Computed values

supported Co_5 cluster on bare WC(0001), W-terminated, no reaction with the surface; r2SCAN+rVV10 (remark: this method missed its lab check); energy of the heaped or upright form less the flat-lying form: 1.41 eV
aqueous cleavage of the Si-C bond of Si(OH)3-CH2OH (a cluster model of a low-k film, as made or after a plasma) by acid hydrolysis with H3O⁺, 3 additional explicit waters, etchant concentration 1 mol/L, associative mechanism, alternative to the lowest-energy path located; ωB97M-V/SMD//B3LYP-D4 (remark: this method missed its lab check; probably too high, as the hydronium must stay beside the bond); Gibbs energy barrier at 25 °C (largest rise from the reactants or any minimum reached first): 197.1 kJ/mol
amorphous HfO2 on amorphous In3GaZn2O8, In atom (bonded to 6 O at 2.12 to 2.27 Å; 6.6 Å into the amorphous In3GaZn2O8 from the interface) in a stack; r2SCAN ΔSCF on HSE06 geometries (remark: atoms' shifts narrowly missed their lab check; one small model of the interface); core-level In 3d binding-energy shift (relative to the mean line inside the amorphous In3GaZn2O8): -0.40 eV
Si(111), with one Br on each top Si atom, etch step (*Si)3SiBr + HF(g) → (*Si)3SiF + HBr(g) (HF replacing Br), 1.15 nm² cell; HSE06-D3(BJ)//r2SCAN+rVV10 with a CCSD(T) cluster correction (remark: not checked against measurements); adsorption energy before reaction (negative if bound): -0.15 eV; reaction energy (from the separated reactants to the separated products): -0.07 eV; reaction energy (from the separated reactants to the adsorbed products, before desorption): -0.34 eV; desorption energy of the gaseous product: 0.27 eV